transition-state theory on r²SCAN+rVV10 run on bare Ru(0001), reaction SiH2(NEt2)2 → SiH(NEt2)2* + H* (SiH2(NEt2)2 = bis(diethylamino)silane), 1.57 nm² cell, gas at 10 Pa (remark: this method missed its lab check on sticking probabilities; an upper limit; no saddle was found) finished: log10 γ (γ = reaction probability per collision) at 250 °C = 0.0
transition-state theory with Eckart tunneling on ωB97M-V//ωB97X-D3(BJ) run on MoF6 + SiH(CH3)3 → MoHF5 + SiF(CH3)3 (gas-phase ligand exchange) (remark: not checked against measurements; part of the path wasn't followed, so the barrier may be higher) finished: base-10 logarithm of the high-pressure-limit probability of reaction per collision at 100 °C = -13.2, base-10 logarithm of the high-pressure-limit probability of reaction per collision at 200 °C = -11.5, base-10 logarithm of the high-pressure-limit probability of reaction per collision at 300 °C = -10.4, base-10 logarithm of the high-pressure-limit probability of reaction per collision at 400 °C = -9.6
transition-state theory on HSE06-D3(BJ)//r²SCAN+rVV10 run on amorphous TiO2 with 4.1 OH per 100 Å² of surface, reaction C4H10O3P* + H2 → BuPO3H2 + H* at a full inhibitor layer of butylphosphonic acid (bound by BuPO3H2 + OH* → PC4H10O3* + H2O; 3.4 per nm²), 1.46 nm² cell, gas at 10 Pa (remark: r2SCAN+rVV10 missed its lab check on layers' densities and losses; a lower path may exist; no saddle was found; one patch of a glass that a learned potential made) finished: log10 γ (γ = reaction probability per collision) at 250 °C = -27.2
transition-state theory on r²SCAN+rVV10 run on clean (110) surface of tungsten, reaction Mo(MeCp)(CO)2(NO) → O* + C8H7MoNO2* (Mo(MeCp)(CO)2(NO) = dicarbonyl(methylcyclopentadienyl)(nitrosyl)molybdenum), 1.13 nm² cell, gas at 10 Pa (remark: this method missed its lab check on sticking probabilities; an upper limit; no saddle was found) finished: log10 γ (γ = reaction probability per collision) at 250 °C = 0.0
transition-state theory with Eckart tunneling on ωB97M-V//ωB97X-D3(BJ) run on the gas-phase protolysis Rh(cod)Cp + HCOOH → Rh(HCOO)(cod) + CpH, cod: 1,5-cyclooctadiene (remark: this method missed its lab check on rates; part of the path wasn't followed, so the barrier may be higher) finished: base-10 logarithm of the high-pressure-limit probability of reaction per collision at 100 °C = -20.0, base-10 logarithm of the high-pressure-limit probability of reaction per collision at 200 °C = -17.1, base-10 logarithm of the high-pressure-limit probability of reaction per collision at 300 °C = -15.2, base-10 logarithm of the high-pressure-limit probability of reaction per collision at 400 °C = -13.8
transition-state theory on ωB97M-V//r²SCAN+rVV10 run on amorphous Si3N4 film surface with NH2 and NH site densities of 4.3 and 4.3 nm⁻², respectively, reaction N-H* + SiHCl3 → N-SiHCl2* + HCl, 1.16 nm² cell, gas at 10 Pa (remark: r2SCAN+rVV10 missed its lab check on sticking probabilities; its edge-sharing tetrahedra may be unusually reactive; one patch of a glass that a learned potential made; the slab has a lower form) finished: log10 γ (γ = reaction probability per collision) at 250 °C = -2.3
transition-state theory with Eckart tunneling on ωB97M-V//ωB97X-D3(BJ) run on reaction Ir(acac) + SiH2Cl2 → Ir(SiH2Cl)(acac)Cl in the gas phase, acac: acetylacetonate (remark: this method missed its lab check on rates; in ωB97M-V at 300 °C it's limited by collisions, so only an upper bound; overstated, as the saddle lies below the reactants; may be far slower at low pressure) finished: base-10 logarithm of the high-pressure-limit probability of reaction per collision at 100 °C = 0.0, base-10 logarithm of the high-pressure-limit probability of reaction per collision at 200 °C = 0.0, base-10 logarithm of the high-pressure-limit probability of reaction per collision at 300 °C = 0.0, base-10 logarithm of the high-pressure-limit probability of reaction per collision at 400 °C = 0.0
transition-state theory on rev-vdW-DF2//r²SCAN+rVV10 run on bare Mo(110), reaction MoO2Br2 → MoO2Br* + Br* at a full inhibitor layer of (dimethylamino)trimethylsilane (bound by SiMe3(NMe2) → SiC5H14N* + ½ H2; 2.0 per nm²), less one molecule per cell,, 1.54 nm² cell, gas at 10 Pa (remark: not checked against measurements; an upper limit; with estimated vibrations) finished: log10 γ (γ = reaction probability per collision) at 400 °C = 0.0
transition-state theory on rev-vdW-DF2//r²SCAN+rVV10 run on amorphous Al2O3 with 7.2 OH per 100 Å² of surface, reaction [C5H7O2]* + Mo(C6H6)2 → [C5H7O2]Mo(C6H6)* + C6H6 at a full inhibitor layer of acetylacetone (enol) (bound by Hacac + OH* → C5H7O2* + H2O; 3.6 per nm²), less one molecule per cell,, 1.11 nm² cell, gas at 10 Pa (remark: not checked against measurements; a lower path may exist; a structure isn't fully relaxed; an unconfirmed saddle; one patch of a glass that a learned potential made; the slab has a lower form; with estimated vibrations) finished: log10 γ (γ = reaction probability per collision) at 250 °C = -21.5
transition-state theory with Eckart tunneling on ωB97M-V//ωB97X-D3(BJ) run on gas-phase reaction CH3CH2SH + SiH(OSiH3)3 → H2 + Si(OSiH3)3(SCH2CH3), second reactant: a molecular model of a hydride; surface modeled: silica (remark: not checked against measurements) finished: base-10 logarithm of the high-pressure-limit probability of reaction per collision at 100 °C = -33.0, base-10 logarithm of the high-pressure-limit probability of reaction per collision at 200 °C = -27.6, base-10 logarithm of the high-pressure-limit probability of reaction per collision at 300 °C = -24.0, base-10 logarithm of the high-pressure-limit probability of reaction per collision at 400 °C = -21.4
transition-state theory with Eckart tunneling on ωB97M-V//ωB97X-D3(BJ) run on the gas-phase silylation AlH(CH3)2 + Si2Cl6 → Al(SiCl3)(CH3)2 + SiHCl3 (remark: not checked against measurements; a far lower saddle may exist) finished: base-10 logarithm of the high-pressure-limit probability of reaction per collision at 100 °C = -14.3, base-10 logarithm of the high-pressure-limit probability of reaction per collision at 200 °C = -12.5, base-10 logarithm of the high-pressure-limit probability of reaction per collision at 300 °C = -11.3, base-10 logarithm of the high-pressure-limit probability of reaction per collision at 400 °C = -10.4
transition-state theory with Eckart tunneling on ωB97M-V//ωB97X-D3(BJ) run on SiBr3 + CH3Br abstraction channel of the gas-phase SiBr4 + CH3 reaction finished: base-10 logarithm of the high-pressure-limit probability of reaction per collision at 100 °C = -15.9, base-10 logarithm of the high-pressure-limit probability of reaction per collision at 200 °C = -13.4, base-10 logarithm of the high-pressure-limit probability of reaction per collision at 300 °C = -11.7, base-10 logarithm of the high-pressure-limit probability of reaction per collision at 400 °C = -10.5
transition-state theory on HSE06-D3(BJ)//r²SCAN+rVV10 run on amorphous SiO2 with 4.1 OH per 100 Å² of surface, reaction [C4H9O3P]H* + Hf(NMe2)4 → [C4H9O3P]Hf(NMe2)3* + HNMe2 (Hf(NMe2)4 = tetrakis(dimethylamido)hafnium) at a full inhibitor layer of butylphosphonic acid (bound by BuPO3H2 + OH* → PC4H10O3* + H2O; 3.4 per nm²), less one molecule per cell,, 1.45 nm² cell, gas at 10 Pa (remark: not checked against measurements; an upper limit; one patch of a glass that a learned potential made; the slab has a lower form; with estimated vibrations) finished: log10 γ (γ = reaction probability per collision) at 250 °C = 0.0
transition-state theory on rev-vdW-DF2//r²SCAN+rVV10 run on amorphous Ta2O5 with 4.7 OH per 100 Å² of surface, reaction MoCl5 → MoCl4* + Cl* (with one of the surface's O pulled off it and onto the Mo in the product's settled form), 1.27 nm² cell, gas at 10 Pa (remark: this method missed its lab check on sticking probabilities; a higher saddle may lie on the way; an upper limit; no saddle was found; one patch of a glass that a learned potential made; other bonds change too; the slab has a lower form) finished: log10 γ (γ = reaction probability per collision) at 250 °C = 0.0
transition-state theory with Eckart tunneling on ωB97M-V//ωB97X-D3(BJ) run on gas-phase oxidative addition of HCl to Ir(CH2CHCH2)(CO)2 to form IrH(CH2CHCH2)Cl(CO)2 (remark: this method missed its lab check on rates; may be far slower at low pressure) finished: base-10 logarithm of the high-pressure-limit probability of reaction per collision at 100 °C = -9.6, base-10 logarithm of the high-pressure-limit probability of reaction per collision at 200 °C = -8.4, base-10 logarithm of the high-pressure-limit probability of reaction per collision at 300 °C = -7.6, base-10 logarithm of the high-pressure-limit probability of reaction per collision at 400 °C = -7.1
transition-state theory with Eckart tunneling on ωB97M-V//ωB97X-D3(BJ) run on vapor-phase conversion of TiI4 to Ti(CH3N(CH3)NH)I3 by protonolysis with (CH3)2NNH2 (byproduct HI) (remark: this method missed its lab check on rates; overstated, as the saddle lies below the reactants) finished: base-10 logarithm of the high-pressure-limit probability of reaction per collision at 100 °C = -5.4, base-10 logarithm of the high-pressure-limit probability of reaction per collision at 200 °C = -5.5, base-10 logarithm of the high-pressure-limit probability of reaction per collision at 300 °C = -5.6, base-10 logarithm of the high-pressure-limit probability of reaction per collision at 400 °C = -5.6